- (001) face of bare monoclinic ZrO₂, ordered monolayer of the sulfonic acid C18H38O3S (R-SO3H → RSO3* + H*, R = octadecyl, H* on a surface anion), 2.48 molecules per nm², 2 per cell: BEEF-vdW on rev-vdW-DF2 geometries (remark: not checked against measurements; the surface may rebuild to a lower form; includes a rearrangement of the surface) SAM formation energy per molecule vs the unfunctionalized surface and gas-phase precursor (negative if exothermic) -3.41 eV
- bare TiC(100), ordered monolayer of the amine C4H11N (R-NH2 → RNH2*, R = butyl), 5.36 molecules per nm², 1 per cell: optB88-vdW on rev-vdW-DF2 geometries (remark: not checked against measurements) SAM formation energy per molecule vs the unfunctionalized surface and gas-phase precursor (negative if exothermic) -1.22 eV